First-principles data

Cr$_3$CN (110) surface in Cmcm, no. 63, thickness t = 10.5 Å
functional: v2-sregTM
DOS within ~0.2 eV of E$_F$: 0.905 states/eV per atom

W$_2$B$_3$ (100) surface in Imm2, no. 44, thickness t = 9.1 Å
functional: r2SCAN+SOC
DOS within ~0.2 eV of E$_F$: 0.278 states/eV per atom

AlCu in P21/m, (010) surface, 10.0 Å film
functional: DFT-HSE06
DOS within ~0.2 eV of E$_F$: 0.297 states/eV per atom

TiTaMo3 in Fmm2, (010) surface, 9.1 Å film
functional: vdW-DF
remark: doubtful: the average over energy may be far from the value at the Fermi level itself, and can even change the other way
DOS within ~0.2 eV of E$_F$: 1.030 states/eV per atom

GaMg$_3$ (10-11) surface in R-3m, no. 166, thickness t = 10.4 Å
functional: DFT-PBEsol
remark: doubtful: the cells may differ in a second way, such as a distortion that only some of them made, so their differences needn't come from the stated change
DOS within ~0.2 eV of E$_F$: 0.344 states/eV per atom

In$_2$Au$_8$Ge (001) surface in Immm, no. 71, thickness t = 17.7 Å
functional: DFT-PBEsol
DOS within ~0.2 eV of E$_F$: 0.346 states/eV per atom

PdNiAu6 in I4/mmm, (100) surface, 8.1 Å film
functional: DFT-HSE06
remark: doubtful
DOS within ~0.2 eV of E$_F$: 0.265 states/eV per atom

NbTaN$_2$ (11-20) surface in P-6m2, no. 187, thickness t = 4.4 Å
functional: vdW-DF-cx
DOS within ~0.2 eV of E$_F$: 0.810 states/eV per atom

AlZn$_2$Pt$_5$ (100) surface in Pbam, no. 55, thickness t = 10.8 Å
functional: DFT-r2SCAN
DOS within ~0.2 eV of E$_F$: 0.460 states/eV per atom

Co4Ni in I4/m, (110) surface, 7.7 Å film
functional: vdW-DF-C09
DOS within ~0.2 eV of E$_F$: 1.177 states/eV per atom
spin polarization ratio near the Fermi energy: -67.54 %
maximum atom-resolved spin moment: 1.925 μ_B

GaRuMg, (110)-oriented film, thickness ~14 Å, Sn replacing the outermost Ga atoms
functional: SG4
DOS within ~0.2 eV of E$_F$: 0.773 states/eV per atom

PtRu$_5$ (11-20) surface in P-6m2, no. 187, thickness t = 8.1 Å
functional: DFT-HSE06
DOS within ~0.2 eV of E$_F$: 0.852 states/eV per atom